Computed values

formula  symmetry  functional  result
Nb10Ga6C  P-31m  DFT (r2SCAN)  permittivity at 633 nm (ε1) 1.9; permittivity at 633 nm (ε2) 27
BaAgPoF  P4/nmm  r²SCAN+rVV10  electrons per atom (filled shells, Ba 5p) 6.0; band centre from the valence band top (filled shells, Ba 5p) -13.27 eV; electrons per atom (filled shells, Ag 4d) 9.9; band centre from the valence band top (filled shells, Ag 4d) -4.06 eV; electrons per atom (filled shells, Po 6p) 5.0; band centre from the valence band top (filled shells, Po 6p) -2.18 eV
shandite Co3Sn2S2  -  DFT (r2SCAN)  field gradient Vzz (Co) 2.02 ×10²¹ V/m²; field gradient's asymmetry (Co) 0.08; quadrupole coupling size (Co) 20.5 MHz; highest NQR line (Co) 4.40 MHz; field gradient Vzz (S) -3.52 ×10²¹ V/m²; field gradient's asymmetry (S) 0.00
Sr2AuAl6Si4  R-3m  DFT (r2SCAN)  states at Fermi level with spin-orbit coupling 0.13 per eV per atom